When the gas-phase protolysis Ni(CH2CHCH2)Cp + HBr → NiCpBr + CH3CHCH2 is calculated with transition-state theory with Eckart tunneling on ωB97M-V//ωB97X-D3(BJ) (remark: this method missed its lab check on rates; needs a change of spin, so may be far slower; another path, which needs no crossing of spins, may set the rate), the log10 of the high-pressure-limit rate constant (cm³ molecule⁻¹ s⁻¹) for the triplet pathway at 100 °C is -21.0, the log10 of the high-pressure-limit rate constant (cm³ molecule⁻¹ s⁻¹) for the triplet pathway at 200 °C is -19.0, the log10 of the high-pressure-limit rate constant (cm³ molecule⁻¹ s⁻¹) for the triplet pathway at 300 °C is -17.6 and the log10 of the high-pressure-limit rate constant (cm³ molecule⁻¹ s⁻¹) for the triplet pathway at 400 °C is -16.7.
We ran transition-state theory with Eckart tunneling on r²SCAN-D4//ωB97X-D3(BJ) on the gas-phase abstraction Al(C2H5)3 + H → Al(CH3CH)(C2H5)2 + H2 and found that its log10 rate constant (cm3 molecule-1 s-1, 100 °C, high-P limit) is -9.1, its log10 rate constant (cm3 molecule-1 s-1, 200 °C, high-P limit) is -9.2, its log10 rate constant (cm3 molecule-1 s-1, 300 °C, high-P limit) is -9.3 and its log10 rate constant (cm3 molecule-1 s-1, 400 °C, high-P limit) is -9.4.
When the reaction of Ni(CH₂CHCH₂)₂ with PH₃ to form Ni(CH₂CHCH₂)(PH₂) and CH₃CHCH₂ in the gas phase is calculated with transition-state theory with Eckart tunneling on PW6B95-D3(BJ)//ωB97X-D3(BJ) (remark: the same calculation in ωB97M-V missed its lab check on rates), the log10 rate constant (cm3 molecule-1 s-1, 100 °C, high-P limit) is -26.9, the log10 rate constant (cm3 molecule-1 s-1, 200 °C, high-P limit) is -24.0, the log10 rate constant (cm3 molecule-1 s-1, 300 °C, high-P limit) is -22.1 and the log10 rate constant (cm3 molecule-1 s-1, 400 °C, high-P limit) is -20.7.
We ran transition-state theory with Eckart tunneling on ωB97M-V//ωB97X-D3(BJ) on the gas-phase protolysis TaBr3I2 + HI → TaBr2I3 + HBr (remark: this method missed its lab check on rates) and found that its log10 rate constant (cm3 molecule-1 s-1, 100 °C, high-P limit) is -18.6, its log10 rate constant (cm3 molecule-1 s-1, 200 °C, high-P limit) is -17.6, its log10 rate constant (cm3 molecule-1 s-1, 300 °C, high-P limit) is -16.9 and its log10 rate constant (cm3 molecule-1 s-1, 400 °C, high-P limit) is -16.4.
When the gas-phase ligand exchange SiF4 + BCl3 → SiClF3 + BCl2F is calculated with transition-state theory with Eckart tunneling on ωB97M-V//ωB97X-D3(BJ) (remark: not checked against measurements), the log10 rate constant (cm3 molecule-1 s-1, 100 °C, high-P limit) is -29.6, the log10 rate constant (cm3 molecule-1 s-1, 200 °C, high-P limit) is -26.3, the log10 rate constant (cm3 molecule-1 s-1, 300 °C, high-P limit) is -24.1 and the log10 rate constant (cm3 molecule-1 s-1, 400 °C, high-P limit) is -22.5.
We ran transition-state theory with Eckart tunneling on CCSD(T)//ωB97X-D3(BJ) on the gas-phase ligand-exchange reaction BBr₃ + SiH₂Cl₂ → BHBr₂ + SiHBrCl₂ (remark: not checked against measurements; its basis overbinds saddles with such heavy atoms, so the barrier is probably too low) and found that its log10 rate constant (cm3 molecule-1 s-1, 100 °C, high-P limit) is -27.2, its log10 rate constant (cm3 molecule-1 s-1, 200 °C, high-P limit) is -24.6, its log10 rate constant (cm3 molecule-1 s-1, 300 °C, high-P limit) is -22.9 and its log10 rate constant (cm3 molecule-1 s-1, 400 °C, high-P limit) is -21.7.
When the gas-phase protolytic release of cyclopentadiene from CpRu(CO)2Et by HBr, leaving Ru(C₂H₅)Br(CO)₂ is calculated with transition-state theory with Eckart tunneling on r²SCAN-D4//ωB97X-D3(BJ) (remark: the same calculation in ωB97M-V missed its lab check on rates), the log10 rate constant (cm3 molecule-1 s-1, 100 °C, high-P limit) is -28.0, the log10 rate constant (cm3 molecule-1 s-1, 200 °C, high-P limit) is -25.0, the log10 rate constant (cm3 molecule-1 s-1, 300 °C, high-P limit) is -23.0 and the log10 rate constant (cm3 molecule-1 s-1, 400 °C, high-P limit) is -21.6.
We ran transition-state theory with Eckart tunneling on PW6B95-D3(BJ)//ωB97X-D3(BJ) on the gas-phase ligand exchange SiF2(CH2CH3)2 + Zn(C2H5)2 → SiF(CH2CH3)3 + Zn(C2H5)F (remark: not checked against measurements) and found that its log10 rate constant (cm3 molecule-1 s-1, 100 °C, high-P limit) is -31.1, its log10 rate constant (cm3 molecule-1 s-1, 200 °C, high-P limit) is -28.0, its log10 rate constant (cm3 molecule-1 s-1, 300 °C, high-P limit) is -26.0 and its log10 rate constant (cm3 molecule-1 s-1, 400 °C, high-P limit) is -24.5.